DFT results

## monolayer SnO stacked on monolayer WSe2
r2SCAN+rVV10 results
binding energy: 13.2 meV/Å²
spacing: 3.82 Å
interface dipole: -0.0487 eV

## orthorhombic Cu2HgSiSe4(110) with a cubic YH2(111) overlayer
r2SCAN+rVV10 results
remark: this method failed a lab check: work of separation
work of separation: 1.27 J/m²

## orthorhombic GeSe(001) with a cubic Na3OCl(110) overlayer
r2SCAN+rVV10 results
work of separation: 0.666 J/m²
shortest distance across: 1.78 Å
interface dipole: -2.30 eV

## Fd-3m Ge(110) on P31c Si3N4(10-10)
r2SCAN+rVV10 results
work of separation: 2.20 J/m²
shortest distance across: 1.86 Å
interface dipole: 0.0773 eV

## orthorhombic CaTi2O4(001) with an orthorhombic V3B4(001) overlayer
r2SCAN+rVV10 results
work of separation: 3.36 J/m²
shortest distance across: 1.90 Å
contact potential: 1.21 eV

## Pbcn W2C(010) on I4/mmm Ba4Sb2O(101)
r2SCAN+rVV10 with HSE06 band edges results
remark: this method failed a lab check: a barrier's change between two metals on one substrate
electron barrier: 0.101 eV
hole barrier: 0.855 eV

## orthorhombic K2SO4(001) deposited on monoclinic ZrSe3(001)
r2SCAN+rVV10 with HSE06 band edges results
valence offset (film less substrate): -0.906 eV
conduction offset (film less substrate): 5.73 eV

## cubic MgAl2O4(100) deposited on cubic BaO(100)
r2SCAN+rVV10 with HSE06 band edges results
valence offset (film less substrate): -2.02 eV
conduction offset (film less substrate): 2.02 eV

## Im-3m Cs(110) on F-43m GaN(110)
r2SCAN+rVV10 with HSE06 band edges results
remark: this method failed a lab check: a barrier's change between two metals on one substrate
electron barrier: 0.0789 eV
hole barrier: 2.92 eV
lab value: Cs on GaN: Schottky barrier for electrons = 0.14 eV (Ga flux and annealed surface, I-V), Schottky barrier for holes = 3.2 eV (single crystal, (0001) face, photoemission spectroscopy)

## GaSb0.125As0.875/Al0.75Ga0.25As0.6875Sb0.3125 interface, (001) orientation, at the in-plane lattice constant of GaAs
HSE06 + SOC results
electron barrier from the first layer into the second: 0.205 eV
hole barrier from the first layer into the second: 0.0777 eV
theoretical first layer's gap: 1.06 eV
theoretical second layer's gap: 1.34 eV

## cubic ZrW2(111) with a cubic Pd(100) overlayer, lattice match 4
r2SCAN+rVV10 results
work of separation: 5.67 J/m²
shortest distance across: 2.46 Å
contact potential: 0.132 eV

## tetragonal InGaP2(112) [zincblende (110)] deposited on orthorhombic PbBr2(100)
r2SCAN+rVV10 with HSE06 band edges results
valence offset (film less substrate): 2.01 eV
conduction offset (film less substrate): 0.279 eV

## cubic MgSe(100) with a GaSe(0001) [P-6m2] overlayer
r2SCAN+rVV10 results
work of separation: 0.238 J/m²
shortest distance across: 3.61 Å
interface dipole: -0.0454 eV

## RhIr3 [No. 139]
DFT-r2SCAN results
density: 20.06 g/cm³
energy above competing phases: 2 meV/atom
cohesive energy: 6.72 eV/atom
states at Fermi level: 0.92 per eV per atom

## P63/mmc V2AlC(0001) on Pmc21 AlInN2(100) [wurtzite (11-20)]
r2SCAN+rVV10 results
remark: this method failed a lab check: work of separation
work of separation: 3.30 J/m²

## Sn(100) deposited on Ca-terminated orthorhombic perovskite-structured CaSnO3(010)
r2SCAN+rVV10 results
remark: this method failed a lab check: a work of adhesion's change between two substrates
work of separation: 0.620 J/m²
work of adhesion (at most twice the metal's surface energy): 0.620 J/m²
contact angle: 87.5 degrees